DFT results

r2SCAN on HSE06 geometries gives a Ga antisite on the As site neighboring substitutional Te on the As site (Ga_As–Te_As) in ZB GaAs (charge 0, spin 1/2, about Cs symmetry, nucleus: Te with 4 Ga at 2.67 to 2.77 Å, part of the defect, 3.94 Å from the atom with the most spin) (remark: the isotropic part lacks core polarization; in a test radical the isotropic part was over 25% off the all-electron value) an isotropic ¹²⁵Te hyperfine coupling a of -190 MHz and an anisotropic ¹²⁵Te hyperfine constant b (A∥ = a + 2b) of -59.5 MHz.

r2SCAN on HSE06 geometries predicts that Te on a lattice site neighboring Te on a lattice site (Te_Si–Te_Si) in diamond cubic Si (space group Fd-3m) (charge +1, spin 1/2, about C3v symmetry, nucleus: Te with 3 Si at 2.57 Å, part of the defect, 4.18 Å from the atom with the most spin) (remark: probably depends on the cell's size; the isotropic part lacks core polarization; in a test radical the isotropic part was over 25% off the all-electron value) has an isotropic ¹²⁵Te hyperfine coupling a of -217 MHz and an anisotropic ¹²⁵Te hyperfine constant b (A∥ = a + 2b) of -10.9 MHz.